Simulation summary

r2SCAN+rVV10 predicts that Cd_Ga (site 2 of 2) in Lu3GaO6 [R-3] (on 1 of 4 sublattice sites) (remark: doubtful: it includes the strain energy of another functional's geometry) has a substitutional energy of 4.5 eV.

GGA-PBEsol predicts that Al_Sn (site 2 of 2) in SnSi2Ge3 [P1] (on 1 of 4 sublattice sites) has a substitutional energy of 0.0 eV.

vdW-DF2 predicts that As_Se (next to 1 Nb and 2 W) in NbWSe4 [Pmma] (on 1 of 16 sublattice sites) (remark: doubtful: it includes the strain energy of another functional's geometry) has a substitutional energy of 1.5 eV.

MS2 gives Ba_Sr in SrAg2Ge2 [I4/mmm] (on 1 of 5 sublattice sites) (remark: doubtful: it includes the strain energy of another functional's geometry) a substitutional energy of 0.0 eV.

GGA-PBE gives Sb_Si (site 1 of 2) in SnGe3Si2N8 [Pm] (on 1 of 4 sublattice sites) (remark: doubtful: it includes the strain energy of another functional's geometry) a substitutional energy of 5.1 eV.

PBE+D3 predicts that Ba_K (14-fold site) in K3Au3Sb2 [R-3m] (on 1 of 12 sublattice sites) (remark: doubtful: it includes the strain energy of another functional's geometry) has a substitutional energy of -0.7 eV.

SevenNet-l3i5 (machine-learned potential) gives I_S in berndtite (stannic sulfide) [P-3m1] ((0001)-oriented, in-plane biaxial strain of +1.6%, 1 of 18 sites doped) (remark: doubtful: it includes the strain energy of another functional's geometry) a substitutional energy of -0.1 eV.

MACE-MPA-0 (machine-learned potential) predicts that Zr substituting for Ti in alpha-Ti [P63/mmc] (1 in 36) has a substitutional energy of 0.2 eV.